tetragonal Al5 Sc2 Zr1 [I4/mmm] | SevenNet-0 (machine-learned potential) | shear modulus (Hill average): 28.80 GPa | Young's modulus (Hill average): 78.23 GPa | elastic constant C11: 110.5 GPa | elastic constant C12: 73.08 GPa | elastic constant C13: 85.09 GPa | elastic constant C33: 127.5 GPa